Calculated properties

Ga2TaSe5 in Pc | r2SCAN+rVV10 | cell volume per atom 25.4 Å^3/atom
monoclinic ScAsF8 in P21/c | r2SCAN+rVV10 | cell volume per atom 14.7 Å^3/atom
cubic ReGaLaBaO6 in P-43m | HSE06 | cell volume per atom 12.5 Å^3/atom
BaMn3S4 in Cmc21 | r2SCAN | cell volume per atom 23.4 Å^3/atom